Computed values

At the r²SCAN level, the (0001) face of LiNbO3-type PbNiO3 shows a surface energy of 0.8 J/m². According to r²SCAN, Zr2Sn4Ta2O13 (P1, no. 1) has a bulk modulus of 109 GPa. According to r²SCAN+rVV10, CuNi4Se5 (I4/mmm, no. 139) has a formation energy of -0.2 eV per atom. At the r²SCAN level, Sr2Ru3O9 (I23) shows a largest atomic moment of 0.77 μB, a magnetisation of 0.00 T, a size of the spin polarisation at Fermi level of 0.00 % and a lead of parallel spins over the best other order of -67 meV per magnetic atom. According to r²SCAN+U, Ni5GeO4(BO3)2 (C2/c) has a spin polarisation of a current along its best direction of 0.00 %, a largest altermagnetic splitting of 0.00 eV, a mean altermagnetic splitting of 0.000 eV and a lead of the best altermagnetic order over the best other of -2.3 meV per magnetic atom. According to r²SCAN, TlNiO3 (Pnma, no. 62) has a net magnetic moment of 0.2 μB per atom. According to r²SCAN, ScGa3O3 (P2_1/m, no. 11) has a net magnetic moment of 0.0 μB per atom. According to r²SCAN, InTaO (C2/m, no. 12) has a formation energy of -1.4 eV per atom.